Computed values

* orthorhombic La4Sb2F4BrCl (No. 25), 2:2 superlattice: PBE average distance d_avg from Br to the 9 nearest atoms 3.205 Å